We ran PBEsol ΔSCF on HSE06 geometries on a Si atom (bonded to 4 O at 1.61 to 1.67 Å; 3.8 Å from the defect's centre; 0.8 Å into the amorphous SiO2 from the interface) at interstitial O (charge +2; 1.8 Å into the amorphous HfO2 from the interface) in a stack of amorphous HfO2 on an amorphous SiO2 substrate (remark: atoms' shifts narrowly missed their lab check; one small model of the interface; includes a wider rearrangement of the stack; atoms move off their sites; the frozen core made Si's shifts 12% too large in test molecules) and found that its Si 2p core-level shift relative to the same atom in the defect-free structure is 0.59 eV, its Si 2p ΔBE, initial-state part (with defect minus without, same atom) is 0.58 eV and its screening part of the defect-induced Si 2p core-level shift (same atom, with vs. without the defect) is 0.01 eV.
We ran HSE06 ΔSCF on a Si atom (bonded to 3 O at 1.64 to 1.69 Å and 1 S at 2.00 Å; bonded to the added S; 3.1 Å into the amorphous SiO2 from the interface) at a Si dangling bond (backed by three O) with added S (charge -1; 2.9 Å into the amorphous SiO2 from the interface) in a stack of SiO2 on (001)-oriented Si (remark: atoms' shifts narrowly missed their lab check; one small model of the interface; the frozen core made Si's shifts 12% too large in test molecules; includes this model's interface dipole) and found that its Si 2p binding energy shift with respect to the average in the interior of defect-free silicon is 1.78 eV.